Relaxed structures from a DFT study of an N vacancy near the interface of pseudomorphic Al0.5Ga0.5N on GaN(0001)

They can include metastable forms and reference structures, such as a clean host or a free molecule. Learned potentials proposed many of the starting structures, and made any amorphous part.

A periodic cell (Al80Ga240N319, charge -1), relaxed in HSE06:
639
Lattice="12.7344 11.0283 0 -12.7344 11.0283 0 0 0 25.6158" pbc="T T T"
N 0.009 1.846 0.726
N -4.77 4.602 0.677
N -1.583 4.603 0.725
N 1.597 4.603 0.686
N 4.782 4.604 0.729
N 6.37 7.347 0.671
N -6.365 7.356 0.682
N -3.175 7.36 0.727
N 0.007 7.358 0.686
N 3.192 7.359 0.72
N -11.135 10.115 0.727
N -7.956 10.113 0.684
N -4.768 10.115 0.73
N -1.585 10.111 0.687
N 1.601 10.114 0.72
N 4.784 10.114 0.67
N 7.976 10.116 0.71
N 11.15 10.113 0.677
N -9.547 12.872 0.685
N -6.361 12.873 0.731
N -3.18 12.867 0.686
N 0.009 12.867 0.729
N 3.18 12.871 0.671
N 6.381 12.877 0.71
N 9.559 12.872 0.675
N -4.773 15.623 0.683
N -1.584 15.624 0.729
N 1.592 15.624 0.681
N 4.781 15.629 0.722
N -3.176 18.382 0.723
N 0.002 18.381 0.681
N 3.189 18.385 0.726
Ga -3.182 3.68 1.333
Ga 3.184 3.682 1.343
Ga -4.774 6.437 1.336
Ga 1.598 6.441 1.348
Ga -6.367 9.192 1.339
Ga 0.008 9.194 1.348
Ga 3.197 9.199 1.343
Ga 6.379 9.187 1.312
Ga 9.566 9.195 1.343
Ga -1.589 11.947 1.344
Ga 11.145 11.949 1.333
Ga -7.96 11.95 1.341
Ga 4.778 11.959 1.311
Ga 7.973 11.955 1.337
Ga -3.184 14.703 1.341
Ga 3.183 14.703 1.335
Ga 6.379 14.714 1.342
Ga -4.776 17.461 1.336
Ga 1.591 17.46 1.337
Ga 4.785 17.467 1.349
Ga 0.002 20.218 1.335
Ga 0.012 3.687 1.352
Ga -1.579 6.443 1.352
Ga 4.782 6.445 1.356
Ga -9.541 9.197 1.351
Ga -3.171 9.199 1.354
Ga 1.604 11.948 1.356
Ga -11.132 11.956 1.351
Ga -4.766 11.955 1.355
Ga -6.36 14.715 1.357
Ga 0.011 14.705 1.355
Ga -1.582 17.464 1.351
N -3.177 3.683 3.292
N 0.012 3.688 3.305
N 3.19 3.686 3.302
N -4.77 6.442 3.295
N -1.582 6.443 3.305
N 1.608 6.451 3.308
N 4.776 6.45 3.31
N -9.542 9.195 3.306
N -6.363 9.195 3.299
N -3.172 9.2 3.308
N 0.021 9.199 3.309
N 3.21 9.206 3.287
N 6.4 9.184 3.257
N 9.572 9.191 3.295
N 1.605 11.94 3.31
N -11.133 11.954 3.306
N -7.956 11.953 3.301
N -4.77 11.956 3.31
N -1.584 11.95 3.303
N 4.786 11.979 3.257
N 7.975 11.955 3.288
N 11.152 11.952 3.292
N -6.366 14.717 3.312
N -3.181 14.705 3.301
N 0.009 14.698 3.311
N 3.186 14.707 3.293
N 6.379 14.72 3.294
N -4.77 17.461 3.295
N -1.583 17.459 3.306
N 1.595 17.461 3.297
N 4.782 17.467 3.304
N 0.009 20.219 3.295
Ga 0.008 1.847 3.934
Ga -4.766 4.605 3.934
Ga -1.585 4.603 3.935
Ga 1.602 4.612 3.944
Ga -6.362 7.358 3.938
Ga -3.177 7.36 3.937
Ga 0.011 7.361 3.946
Ga 6.373 7.359 3.934
Ga -11.136 10.114 3.934
Ga -7.953 10.116 3.939
Ga -4.769 10.115 3.938
Ga -1.575 10.113 3.945
Ga 4.819 10.134 3.868
Ga 7.976 10.114 3.916
Ga 11.155 10.114 3.933
Ga -9.544 12.878 3.941
Ga -6.365 12.877 3.941
Ga -3.174 12.868 3.943
Ga 3.193 12.867 3.934
Ga 6.381 12.877 3.916
Ga 9.562 12.874 3.93
Ga -4.77 15.628 3.942
Ga -1.585 15.619 3.939
Ga 1.598 15.622 3.94
Ga 4.78 15.624 3.931
Ga -3.178 18.381 3.933
Ga 0.006 18.382 3.938
Ga 3.186 18.382 3.934
Ga 4.776 4.617 3.951
Ga 3.195 7.39 3.97
Ga 1.629 10.101 3.97
Ga 0.017 12.856 3.951
N 4.9 10.18 5.767
N 0.009 1.847 5.891
N -4.765 4.61 5.89
N -1.587 4.602 5.891
N 1.598 4.615 5.896
N 4.77 4.63 5.911
N -6.368 7.357 5.895
N -3.182 7.361 5.893
N 0 7.356 5.895
N 3.19 7.425 5.934
N 6.369 7.357 5.888
N -11.135 10.114 5.893
N -7.957 10.117 5.896
N -4.773 10.117 5.896
N -1.576 10.109 5.897
N 1.656 10.079 5.934
N 8.006 10.12 5.869
N 11.162 10.113 5.889
N 0.025 12.844 5.911
N -9.547 12.879 5.898
N -6.368 12.882 5.9
N -3.176 12.865 5.9
N 3.189 12.862 5.888
N 6.401 12.897 5.869
N 9.568 12.876 5.886
N -4.773 15.626 5.898
N -1.583 15.612 5.898
N 1.595 15.619 5.896
N 4.777 15.624 5.89
N -3.177 18.377 5.892
N 0.004 18.378 5.895
N 3.183 18.381 5.893
Ga -3.177 3.683 6.525
Ga 0.007 3.689 6.53
Ga 3.184 3.695 6.536
Ga -4.772 6.443 6.528
Ga -1.59 6.44 6.532
Ga 1.604 6.463 6.543
Ga -9.548 9.191 6.528
Ga -6.365 9.195 6.529
Ga -3.175 9.198 6.532
Ga 0.029 9.19 6.544
Ga 6.41 9.206 6.49
Ga 9.571 9.191 6.523
Ga -1.581 11.942 6.537
Ga -11.138 11.954 6.529
Ga -7.958 11.957 6.531
Ga -4.776 11.956 6.532
Ga 4.811 11.974 6.49
Ga 7.974 11.954 6.512
Ga 11.153 11.951 6.524
Ga -6.377 14.726 6.537
Ga -3.183 14.704 6.532
Ga 0.01 14.684 6.535
Ga 3.187 14.693 6.528
Ga 6.379 14.717 6.524
Ga -4.78 17.468 6.529
Ga -1.589 17.453 6.528
Ga 1.593 17.455 6.529
Ga 4.774 17.46 6.527
Ga 0.01 20.218 6.527
Ga 4.752 6.483 6.569
Ga 3.372 9.299 6.644
Ga 1.621 11.902 6.569
N 6.42 9.192 8.444
N 4.803 11.989 8.444
N -3.192 3.671 8.482
N -0.018 3.658 8.489
N 3.173 3.682 8.492
N -4.79 6.435 8.485
N -1.631 6.417 8.49
N 1.523 6.386 8.483
N 4.665 6.536 8.528
N -9.555 9.185 8.488
N -6.382 9.19 8.486
N -3.216 9.193 8.491
N -0.08 9.16 8.484
N 9.565 9.183 8.482
N 1.622 11.802 8.528
N -11.143 11.945 8.489
N -1.599 11.941 8.493
N 7.97 11.949 8.472
N 11.143 11.938 8.482
N -7.965 11.951 8.488
N -4.791 11.96 8.492
N -6.402 14.74 8.496
N -3.195 14.704 8.489
N 0.007 14.658 8.495
N 3.173 14.677 8.485
N 6.37 14.712 8.482
N -1.597 17.444 8.488
N 1.585 17.447 8.486
N -4.8 17.465 8.485
N 4.764 17.451 8.486
N 0.004 20.21 8.485
Ga 4.697 10.063 8.841
Ga -0.007 1.829 9.12
Ga -4.779 4.597 9.116
Ga -1.605 4.585 9.121
Ga 1.573 4.584 9.124
Ga 4.729 4.664 9.126
Ga -6.38 7.349 9.117
Ga -0.04 7.333 9.121
Ga -3.205 7.354 9.123
Ga 6.324 7.375 9.106
Ga -11.145 10.106 9.121
Ga -7.967 10.113 9.119
Ga -4.797 10.116 9.122
Ga -1.616 10.105 9.125
Ga 7.965 10.111 9.107
Ga 11.146 10.102 9.116
Ga 0.032 12.794 9.126
Ga 3.181 12.815 9.106
Ga -9.553 12.875 9.121
Ga -6.385 12.89 9.121
Ga -3.185 12.867 9.121
Ga 6.375 12.864 9.108
Ga 9.552 12.863 9.111
Ga -4.789 15.632 9.118
Ga -1.588 15.599 9.119
Ga 1.59 15.602 9.117
Ga 4.765 15.604 9.114
Ga -3.198 18.372 9.113
Ga -0.005 18.371 9.116
Ga 3.174 18.371 9.119
Ga 2.96 7.527 9.203
Ga 1.627 9.832 9.204
N 4.721 10.077 10.941
N -0.013 1.826 11.083
N -4.785 4.589 11.076
N -1.609 4.584 11.085
N 1.575 4.583 11.086
N 4.76 4.591 11.086
N -6.379 7.35 11.076
N -3.205 7.346 11.086
N -0.024 7.341 11.089
N 6.354 7.346 11.068
N -11.154 10.103 11.082
N -7.969 10.109 11.077
N -4.796 10.107 11.084
N -1.614 10.104 11.086
N 7.942 10.103 11.07
N 11.135 10.103 11.074
N -9.558 12.865 11.079
N -6.38 12.866 11.082
N -3.191 12.865 11.08
N -0.013 12.857 11.086
N 3.172 12.857 11.068
N 6.355 12.852 11.07
N 9.545 12.86 11.071
N -4.783 15.623 11.077
N -1.601 15.615 11.08
N 1.587 15.616 11.076
N 4.763 15.614 11.076
N -3.195 18.373 11.075
N -0.006 18.375 11.074
N 3.171 18.374 11.08
N 3.157 7.316 11.168
N 1.545 10.107 11.169
Ga -3.199 3.666 11.716
Ga -0.013 3.667 11.71
Ga 3.169 3.675 11.721
Ga -4.793 6.424 11.718
Ga -1.61 6.425 11.712
Ga 1.56 6.415 11.744
Ga 4.763 6.429 11.713
Ga -9.559 9.186 11.706
Ga -6.383 9.185 11.718
Ga -3.202 9.187 11.711
Ga -0.034 9.175 11.744
Ga 3.163 9.18 11.703
Ga 6.316 9.195 11.656
Ga 9.535 9.185 11.698
Ga -11.149 11.944 11.707
Ga -7.971 11.946 11.718
Ga -4.785 11.948 11.706
Ga -1.603 11.939 11.721
Ga 1.58 11.941 11.713
Ga 4.754 11.9 11.656
Ga 7.949 11.94 11.696
Ga 11.13 11.938 11.715
Ga -6.378 14.708 11.703
Ga -3.196 14.701 11.716
Ga -0.006 14.695 11.702
Ga 3.175 14.686 11.709
Ga 6.356 14.69 11.699
Ga -4.794 17.464 11.709
Ga -1.601 17.457 11.701
Ga 1.581 17.451 11.714
Ga 4.766 17.453 11.703
Ga -0.012 20.211 11.715
N -3.225 3.651 13.686
N 0.018 3.685 13.668
N 3.143 3.654 13.692
N -4.819 6.41 13.687
N -1.579 6.443 13.671
N 1.539 6.404 13.712
N 4.803 6.443 13.675
N -9.529 9.203 13.663
N -6.409 9.169 13.687
N -3.169 9.203 13.669
N -0.053 9.161 13.712
N 3.208 9.206 13.671
N 6.318 9.174 13.651
N 9.571 9.203 13.656
N -7.998 11.926 13.688
N -1.633 11.926 13.692
N 4.736 11.913 13.651
N 11.103 11.924 13.685
N -11.12 11.96 13.664
N -4.755 11.962 13.664
N 1.612 11.968 13.676
N 7.982 11.96 13.654
N -6.345 14.719 13.662
N -3.223 14.685 13.686
N 0.021 14.719 13.661
N 3.147 14.681 13.681
N 6.388 14.714 13.657
N -4.814 17.443 13.681
N 1.554 17.439 13.684
N -1.569 17.476 13.658
N 4.797 17.474 13.66
N -0.038 20.196 13.685
Ga -0.008 1.833 14.28
Al -4.788 4.587 14.262
Ga -1.602 4.589 14.282
Al 1.579 4.586 14.275
Ga 4.77 4.594 14.282
Al -6.379 7.347 14.265
Ga -3.195 7.349 14.282
Al -0.019 7.343 14.281
Ga 3.176 7.349 14.271
Al 6.356 7.355 14.253
Ga -11.149 10.106 14.278
Al -7.969 10.106 14.266
Ga -4.785 10.109 14.281
Al -1.608 10.105 14.275
Ga 1.584 10.106 14.271
Al 4.764 10.103 14.257
Ga 7.943 10.103 14.259
Al 11.131 10.103 14.261
Al -9.56 12.863 14.267
Ga -6.373 12.867 14.279
Al -3.194 12.864 14.266
Ga -0.006 12.865 14.281
Al 3.18 12.856 14.253
Ga 6.354 12.855 14.259
Al 9.539 12.859 14.261
Al -4.786 15.623 14.262
Ga -1.597 15.621 14.276
Al 1.584 15.615 14.261
Ga 4.769 15.618 14.273
Ga -3.19 18.378 14.272
Al -0.009 18.374 14.262
Ga 3.178 18.376 14.277
N 0.022 1.85 16.24
N -4.815 4.573 16.161
N -1.571 4.607 16.242
N 1.552 4.569 16.171
N 4.798 4.607 16.242
N -6.407 7.331 16.163
N -0.044 7.328 16.176
N 6.33 7.336 16.156
N -3.165 7.366 16.243
N 3.204 7.365 16.238
N -11.12 10.122 16.238
N -7.998 10.088 16.164
N -4.756 10.124 16.241
N -1.636 10.09 16.172
N 1.612 10.123 16.238
N 4.739 10.089 16.158
N 7.98 10.122 16.225
N 11.104 10.087 16.159
N -9.589 12.843 16.165
N -3.224 12.847 16.164
N 3.15 12.844 16.156
N 9.512 12.843 16.16
N -6.345 12.881 16.24
N 0.021 12.882 16.242
N 6.388 12.878 16.225
N -4.815 15.604 16.161
N -1.569 15.638 16.236
N 1.554 15.601 16.16
N 4.798 15.637 16.234
N -3.16 18.394 16.234
N -0.038 18.358 16.16
N 3.206 18.394 16.237
Ga -3.201 3.666 16.803
Al -0.002 3.675 16.804
Ga 3.169 3.667 16.808
Ga -4.793 6.424 16.805
Al -1.596 6.432 16.806
Ga 1.577 6.425 16.805
Al 4.775 6.436 16.794
Al -9.552 9.19 16.801
Ga -6.384 9.182 16.806
Al -3.187 9.191 16.805
Ga -0.016 9.184 16.805
Al 3.182 9.19 16.793
Ga 6.352 9.184 16.799
Al 9.548 9.191 16.793
Al -11.143 11.947 16.802
Ga -7.974 11.94 16.806
Al -4.777 11.949 16.802
Ga -1.608 11.942 16.807
Al 1.593 11.947 16.793
Ga 4.762 11.938 16.799
Al 7.956 11.945 16.79
Ga 11.126 11.938 16.802
Al -6.368 14.706 16.801
Ga -3.199 14.699 16.803
Al -0.001 14.705 16.799
Ga 3.17 14.694 16.799
Al 6.365 14.702 16.793
Ga -4.792 17.456 16.799
Al -1.593 17.462 16.798
Ga 1.577 17.452 16.802
Al 4.774 17.461 16.799
Ga -0.016 20.21 16.802
N 0.03 3.694 18.699
N -1.564 6.451 18.701
N 4.807 6.452 18.692
N -9.52 9.209 18.696
N -3.155 9.209 18.7
N 3.215 9.209 18.691
N 9.581 9.209 18.69
N -11.111 11.966 18.697
N -4.745 11.966 18.698
N 1.623 11.967 18.692
N 7.989 11.965 18.688
N -6.336 14.723 18.697
N 0.031 14.724 18.695
N 6.398 14.722 18.691
N -1.561 17.48 18.694
N 4.806 17.48 18.695
N -3.22 3.656 18.764
N 3.149 3.656 18.768
N -4.812 6.414 18.765
N 1.557 6.413 18.767
N -6.403 9.171 18.767
N -0.036 9.172 18.767
N 6.333 9.171 18.761
N -7.994 11.928 18.767
N -1.628 11.929 18.768
N 4.741 11.928 18.761
N 11.108 11.927 18.763
N -3.218 14.686 18.765
N 3.148 14.685 18.761
N -4.81 17.442 18.761
N 1.557 17.442 18.763
N -0.035 20.199 18.763
Ga 0.005 1.841 19.334
Al -4.785 4.59 19.33
Ga -1.588 4.598 19.335
Al 1.583 4.591 19.334
Ga 4.781 4.6 19.332
Al -6.377 7.348 19.333
Al -0.009 7.348 19.332
Al 6.359 7.348 19.328
Ga -3.18 7.356 19.336
Ga 3.189 7.356 19.329
Ga -11.138 10.113 19.334
Al -7.968 10.105 19.334
Ga -4.771 10.114 19.337
Al -1.601 10.106 19.334
Ga 1.597 10.113 19.329
Al 4.766 10.105 19.327
Ga 7.964 10.113 19.328
Al 11.134 10.104 19.329
Al -9.559 12.862 19.335
Ga -6.362 12.871 19.336
Al -3.192 12.863 19.335
Ga 0.006 12.87 19.331
Al 3.175 12.862 19.328
Ga 6.372 12.869 19.328
Al 9.541 12.861 19.328
Al -4.784 15.62 19.332
Ga -1.587 15.627 19.333
Al 1.583 15.619 19.331
Ga 4.78 15.626 19.329
Ga -3.179 18.384 19.329
Al -0.009 18.376 19.331
Ga 3.188 18.384 19.333
N -4.81 4.577 21.223
N 1.557 4.576 21.227
N -6.403 7.333 21.226
N -0.036 7.333 21.226
N 6.332 7.332 21.222
N -7.995 10.09 21.228
N -1.628 10.09 21.227
N 4.74 10.09 21.221
N 11.108 10.089 21.222
N -9.586 12.847 21.228
N -3.219 12.847 21.228
N 3.148 12.847 21.221
N 9.517 12.847 21.221
N -4.81 15.603 21.225
N 1.556 15.604 21.224
N -0.035 18.36 21.224
N 0.031 1.856 21.296
N -1.562 4.614 21.297
N 4.806 4.613 21.294
N -3.154 7.371 21.298
N 3.214 7.37 21.292
N -11.112 10.127 21.296
N -4.746 10.128 21.298
N 1.622 10.128 21.292
N 7.991 10.127 21.29
N -6.337 12.885 21.298
N 0.03 12.885 21.294
N 6.398 12.885 21.29
N -1.562 15.641 21.295
N 4.805 15.642 21.291
N -3.153 18.398 21.291
N 3.213 18.399 21.295
Ga -3.194 3.671 21.861
Al 0.006 3.681 21.866
Ga 3.174 3.672 21.865
Ga -4.786 6.429 21.864
Al -1.586 6.438 21.867
Ga 1.582 6.429 21.863
Al 4.78 6.437 21.862
Al -9.545 9.194 21.866
Ga -6.377 9.186 21.866
Al -3.178 9.195 21.868
Ga -0.01 9.185 21.863
Al 3.189 9.194 21.861
Ga 6.358 9.185 21.858
Al 9.557 9.193 21.86
Ga -7.969 11.943 21.867
Ga -1.601 11.942 21.866
Ga 4.765 11.943 21.858
Ga 11.133 11.942 21.861
Al -11.137 11.951 21.866
Al -4.77 11.952 21.869
Al 1.596 11.951 21.861
Al 7.966 11.952 21.858
Al -6.362 14.709 21.866
Ga -3.194 14.699 21.865
Al 0.005 14.707 21.865
Ga 3.173 14.7 21.86
Al 6.373 14.709 21.86
Ga -4.785 17.456 21.861
Al -1.586 17.464 21.864
Ga 1.581 17.456 21.863
Al 4.78 17.466 21.864
Ga -0.01 20.213 21.863
N -3.214 3.661 23.819
N 0.039 3.7 23.762
N 3.152 3.66 23.824
N -4.806 6.418 23.822
N 1.56 6.417 23.822
N -1.553 6.458 23.762
N 4.813 6.455 23.755
N -9.513 9.213 23.761
N -6.399 9.174 23.825
N -3.145 9.215 23.763
N -0.031 9.173 23.822
N 3.222 9.213 23.755
N 6.338 9.172 23.815
N 9.592 9.211 23.754
N -7.99 11.931 23.825
N -1.623 11.93 23.825
N 4.745 11.932 23.815
N 11.113 11.93 23.819
N -11.104 11.97 23.762
N -4.738 11.971 23.764
N 1.628 11.97 23.755
N 8 11.971 23.751
N -6.33 14.728 23.762
N -3.215 14.686 23.824
N 0.038 14.726 23.76
N 3.151 14.689 23.818
N 6.406 14.731 23.754
N -4.805 17.442 23.819
N 1.56 17.444 23.822
N -1.553 17.482 23.759
N 4.813 17.485 23.759
N -0.03 20.2 23.821
Ga 0.009 1.845 24.39
Al -4.775 4.598 24.396
Ga -1.583 4.603 24.39
Al 1.592 4.599 24.403
Ga 4.783 4.603 24.393
Al 6.366 7.349 24.392
Al -6.368 7.353 24.399
Ga -3.174 7.359 24.392
Al 0.001 7.354 24.403
Ga 3.192 7.358 24.388
Ga -11.134 10.115 24.391
Al -7.96 10.111 24.401
Ga -4.767 10.116 24.394
Al -1.59 10.11 24.404
Ga 1.601 10.115 24.388
Al 4.776 10.11 24.39
Ga 7.971 10.116 24.379
Al 11.144 10.11 24.395
Al -9.551 12.869 24.402
Ga -6.359 12.874 24.395
Al -3.183 12.866 24.403
Ga 0.01 12.87 24.393
Al 3.18 12.867 24.392
Ga 6.378 12.874 24.378
Al 9.552 12.868 24.394
Al -4.776 15.623 24.401
Ga -1.583 15.627 24.393
Al 1.59 15.623 24.399
Ga 4.783 15.629 24.387
Ga -3.175 18.384 24.388
Al -0.001 18.38 24.399
Ga 3.191 18.386 24.391
